Calculated properties

At the rev-vdW-DF2 level, the SiCl4 adsorbate on a tetragonal WSi2(112) slab with Si termination and a pre-existing F adlayer of 14.5 atoms nm⁻² (surface cell area 1.24 nm²) (remark: this method missed its lab check on clean surfaces; the surface itself rearranges; the layer rearranges into a lower form than its reference; the layer has a lower arrangement that the search missed; may include a further rebuilding of the surface) shows an adsorption energy E_ads (negative = bound) of -0.35 eV and a coverage-induced change in adsorption energy from the clean surface (positive if weaker) of 0.06 eV.

At the r2SCAN+rVV10//rev-vdW-DF2 level, Si2H6 adsorbed on Ni-terminated δ-Ni2Si(100) (axes b < a < c) precovered with 13.4 Si per nm² (1.05 nm² cell) (remark: the same calculation in rev-vdW-DF2 missed its lab check on clean surfaces) shows an adsorption energy E_ads (negative = bound) of -0.44 eV.

At the RPBE-D3//r2SCAN+rVV10 level, NH2 on Si(111) whose top Si atoms each carry one F (molecular adsorption, coverage 0.87 nm⁻²) (remark: not checked against measurements; an idealized termination) shows an adsorption energy (negative if bound) of -1.60 eV.

According to r2SCAN+rVV10, SiH2Cl2 precursor or reactant on an unpassivated monoclinic ZrO2(001) surface (molecular adsorption, coverage 0.93 nm⁻²) (remark: not checked against measurements; the surface is metastable, as it has a lower form; at best metastable, as a reacted form is lower in r2SCAN+rVV10; a bond of the surface opens) has an adsorption energy (negative if bound) of -2.32 eV.

At the ωB97M-V//r2SCAN+rVV10 level, XeF2 adsorbed on the clean In0.5Ga0.5As(110) surface (molecular adsorption, coverage 0.69 nm⁻²) (remark: the same calculation in r2SCAN+rVV10 missed its lab check; the alloy is an ordered stand-in; at best metastable, as a reacted form is lower in r2SCAN+rVV10) shows an adsorption energy (negative if bound) of -0.63 eV.

According to RPBE-D3//r2SCAN+rVV10, MeOH adsorbed on GaAs(100)-(2×2), ending in As-S pairs (molecular adsorption, coverage 0.78 nm⁻²) (remark: not checked against measurements) has an adsorption energy (negative if bound) of -0.46 eV.

According to r2SCAN+rVV10//rev-vdW-DF2, NH3 on acac-precovered Rh(211) (1.7 acac/nm²) (1.78 nm² cell, acac: acetylacetonate) (remark: the same calculation in rev-vdW-DF2 missed its lab check on clean surfaces; the slab's lower magnetic state isn't used) has an adsorption energy E_ads (negative = bound) of -1.49 eV.

According to RPBE-D3//r2SCAN+rVV10, pyridine adsorbed on fluorinated wurtzite ZnO(0001), with 5.6 bridging F per nm² (molecular adsorption, coverage 0.92 nm⁻²) (remark: not checked against measurements; the slab has an unscreened polarization field; a bond of the surface opens) has an adsorption energy (negative if bound) of -1.38 eV.

According to RPBE//rev-vdW-DF2, SiCl4 adsorbed on the Si-terminated (111) face of CoSi2 after preadsorption of 1.8 PF3 species per nm² (surface cell area 1.12 nm²) (remark: the same calculation in rev-vdW-DF2 missed its lab check on clean surfaces) has an adsorption energy E_ads (negative = bound) of 0.24 eV and a coverage-induced change in adsorption energy from the clean surface (positive if weaker) of 0.01 eV.

According to r2SCAN+rVV10//rev-vdW-DF2, SiH3CH3 adsorbed on Si-terminated C54-TiSi2(111) precovered with 3.9 (Cp) per nm² (1.82 nm² cell) (remark: the same calculation in rev-vdW-DF2 missed its lab check on clean surfaces; the layer has a lower arrangement that the search missed) has an adsorption energy E_ads (negative = bound) of -0.32 eV.

At the RPBE-D3//r2SCAN+rVV10 level, BCl3 adsorbed on the clean GaSb(110) surface (molecular adsorption, coverage 0.63 nm⁻²) (remark: the same calculation in r2SCAN+rVV10 missed its lab check) shows an adsorption energy (negative if bound) of -0.64 eV.

At the r2SCAN+rVV10 level, adsorbed ruthenocene on an adsorbate-free NiO(100) surface (molecular adsorption, coverage 0.73 nm⁻²) (remark: not checked against measurements; no Hubbard U) shows an adsorption energy (negative if bound) of -0.82 eV.

At the RPBE//rev-vdW-DF2 level, AlH3 adsorbed on Al/Cu-terminated θ-CuAl2(101) (remark: the same calculation in rev-vdW-DF2 missed its lab check) shows an adsorption energy E_ads (negative = bound) of -1.18 eV and a formation energy relative to Al(s) and H2(g) of 0.12 eV.

At the r2SCAN+rVV10 level, RuCp2 adsorbed on bare Ti(0001) (coverage 0.84 per nm², intact) (remark: this method missed its lab check; partly dissociated, with a bond stretched by over 18%; may include a change of the slab's magnetic state; the slab's magnetism is unchecked; the slab's magnetism is probably much exaggerated) shows an adsorption energy (negative if bound) of -6.46 eV.

At the optB88-vdW//rev-vdW-DF2 level, CO2 adsorbed on the Si-terminated (110) face of Mo3Si after preadsorption of 3.0 CO species per nm² (surface cell area 1.35 nm²) (remark: the same calculation in rev-vdW-DF2 missed its lab check on clean surfaces) shows an adsorption energy E_ads (negative = bound) of -0.57 eV and a coverage-induced change in adsorption energy from the clean surface (positive if weaker) of -0.12 eV.

According to ωB97M-V//r2SCAN+rVV10, ZrCl4/H:4H-SiC(000-1), with each top-layer C bonded to a single H (molecular adsorption, coverage 1.02 nm⁻²) (remark: not checked against measurements) has an adsorption energy (negative if bound) of -0.47 eV.

According to r2SCAN+rVV10, Sn(NMe2)4 adsorbed on amorphous HfO2 with 6.7 F per nm² (coverage 0.84 per nm², intact) (remark: not checked against measurements; one small patch, and a learned potential made the glass; the surface is metastable, as it has a lower form) has an adsorption energy (negative if bound) of -2.95 eV.

According to RPBE-D3//r2SCAN+rVV10, InMe3 adsorbed on diamond(111), with one H on each top C atom (molecular adsorption, coverage 1.14 nm⁻²) (remark: not checked against measurements) has an adsorption energy (negative if bound) of -0.48 eV.

At the r2SCAN+rVV10 level, Hf(NMe2)4 adsorbed on amorphous Si3N4 with 4.3 F and 4.3 NH per nm² (molecular adsorption, coverage 0.86 nm⁻²) (remark: not checked against measurements; one small patch, and a learned potential made the glass; the surface is metastable, as it has a lower form) shows an adsorption energy (negative if bound) of -1.39 eV.

According to r2SCAN+rVV10, WF6 on AlN(10-10) where each outermost Al holds one OH and each outermost N holds one H (molecular adsorption, coverage 1.08 nm⁻²) (remark: not checked against measurements; partly dissociated, with a bond stretched by over 18%; the surface is metastable, as it has a lower form; at best metastable, as a reacted form is lower in r2SCAN+rVV10; a bond of the surface opens) has an adsorption energy (negative if bound) of -1.37 eV.

According to optB88-vdW//rev-vdW-DF2, atomic I on RuSi(110) (CsCl structure, Ru/Si termination) precovered with 12.3 O nm⁻² (surface cell area 0.97 nm²) (remark: the same calculation in rev-vdW-DF2 missed its lab check on clean surfaces; the surface itself rearranges; the layer rearranges into a lower form than its reference; the layer has a lower arrangement that the search missed; the search may have missed a lower arrangement of the layer; may include a further rebuilding of the surface) has an adsorption energy E_ads (negative = bound) of -2.25 eV and a coverage-induced change in adsorption energy from the clean surface (positive if weaker) of 0.42 eV.

According to r2SCAN+rVV10, MoCl5 adsorbed on bare rutile SnO2(110) (coverage 0.78 per nm², intact) (remark: not checked against measurements; the gap nearly closes, so it's sensitive to the cell and method; depends on the slab's thickness; at best metastable, as a reacted form is lower in r2SCAN+rVV10) has an adsorption energy (negative if bound) of -2.20 eV.

At the RPBE-D3//r2SCAN+rVV10 level, N2H4 adsorbed on α-cristobalite SiO2(101) with 4.9 F per nm² (coverage 0.61 per nm², intact) (remark: not checked against measurements) shows an adsorption energy (negative if bound) of -0.39 eV.

At the optB88-vdW//rev-vdW-DF2 level, Ru(CH2CHCH2)2(cod) adsorbed on Ru(0001) precovered with 10.1 H per nm² (1.59 nm² cell, cod: 1,5-cyclooctadiene) (remark: the same calculation in rev-vdW-DF2 missed its lab check on clean surfaces; the search may have missed a lower arrangement of the layer) shows an adsorption energy E_ads (negative = bound) of -1.33 eV.

According to RPBE//rev-vdW-DF2, SiHCl3 adsorbed on Si-terminated MnP-type RhSi(011) (axes b < a < c) precovered with 7.6 Cl per nm² (1.58 nm² cell) (remark: the same calculation in rev-vdW-DF2 missed its lab check on clean surfaces) has an adsorption energy E_ads (negative = bound) of 0.18 eV.

At the RPBE level, NH2/F-terminated TiN(111), the F filling every site of the would-be next N layer (molecular adsorption, coverage 1.08 nm⁻²) (remark: not checked against measurements; an idealized termination; a bond of the surface opens) shows an adsorption energy (negative if bound) of -1.18 eV.

According to rev-vdW-DF2, RuCl2(CO)3/RuAl(100) (Al-terminated, Al precoverage 14.9 nm⁻²) (surface cell area 1.61 nm²) (remark: this method missed its lab check on clean surfaces; the surface itself rearranges; it may split as it lands; the layer is metastable) has an adsorption energy E_ads (negative = bound) of -4.17 eV.

At the rev-vdW-DF2 level, adsorbed WCl5 on bare Pd(111) (molecular adsorption, coverage 0.95 nm⁻²) (remark: the same calculation in r2SCAN+rVV10 missed its lab check) shows an adsorption energy (negative if bound) of -3.14 eV.

At the rev-vdW-DF2 level, HfCp(NMe2)3 adsorbed on bare Cu(100) (coverage 0.99 per nm², intact) (remark: the same calculation in r2SCAN+rVV10 missed its lab check) shows an adsorption energy (negative if bound) of -1.08 eV.

At the rev-vdW-DF2 level, InMe3 adsorbed on bare Ni(100) (coverage 1.04 per nm², intact) (remark: the same calculation in r2SCAN+rVV10 missed its lab check; at best metastable, as a reacted form is lower in r2SCAN+rVV10) shows an adsorption energy (negative if bound) of -0.49 eV.

According to RPBE//rev-vdW-DF2, Al(CH3CH(CH2)CH3)2(dmap) adsorbed on Al-terminated NiAl(100) (dmap: 1-dimethylamino-2-propoxide) (remark: the same calculation in rev-vdW-DF2 missed its lab check) has an adsorption energy E_ads (negative = bound) of -0.34 eV and an energy of formation from Al(s), CH4(g), H2O(g), NH3(g) and H2(g) of 10.59 eV.

At the RPBE-D3//r2SCAN+rVV10 level, EtOH adsorbed on GaN(10-10), with one F on each top Ga and one H on each top N (molecular adsorption, coverage 1.01 nm⁻²) (remark: not checked against measurements) shows an adsorption energy (negative if bound) of -0.79 eV.